First-principles data

Compound & Symmetry & System & Method & Threshold energy for strong absorption (10 per micrometer) [eV] & 589 nm reflectivity [%] & Refractive index at 589 nm & k at 589 nm & Refractive index at 193 nm & k at 193 nm \\
\hline
YAlTa2O8 & P2 & - & PBEsol & 4.342 & 15.89 & 2.326 & 0.000 & 1.940 & 1.155 \\
BaPb2Te3 & P-3m1, #164 & +0.5% biaxial strain in the (0001) plane & r2SCAN & 2.137 & 44.06 & 4.919 & 0.374 & 1.090 & 1.121 \\
SiC2N4 & Pn-3m, #224 & - & GW (G0W0 from HSE06) & 7.740 & 4.222 & 1.517 & 0.000 & 1.786 & 0.000 \\
ordered Hf0.5Zr0.5Mo2O8 & C2, #5 & +1% biaxial strain in the (001) plane & HSE06 & 4.708 & 14.58 & 2.236 & 0.000 & 2.317 & 1.482 \\
Ag3TiF7 & R3m, #160 & - & revTPSS & 2.457 & 15.36 & 2.273 & 0.169 & 1.942 & 0.654 \\
ordered Ba0.5Sr0.5O2 & C2/m, #12 & at 16 GPa & GW (G0W0 from HSE06) & 8.957 & 9.081 & 1.863 & 0.000 & 2.116 & 0.034 \\
CdI3 & C2, #5 & - & rev-vdW-DF2 & 2.221 & 27.77 & 3.216 & 0.186 & 2.160 & 1.222 \\
BaZrGeO5 & C2/c, #15 & - & r²SCAN+rVV10 & 5.253 & 10.71 & 1.973 & 0.000 & 2.254 & 1.066 \\